DFT results

Formula & Theory & Shortest nearest-neighbor distance across the interface [Å] & Interfacial dipole [eV] \\
\hline
P$\bar{3}$m1 La$_{2}$O$_{3}$(0001) with a Pm$\bar{3}$m LaB$_{6}$(111) overlayer, fit 2 & r2SCAN+rVV10 & 1.55 & 0.962 \\
Fm$\bar{3}$m BaO(100) with a Fm$\bar{3}$m Rh$_{2}$P(100) overlayer, fit 2 & r2SCAN+rVV10 & 2.21 & 2.92 \\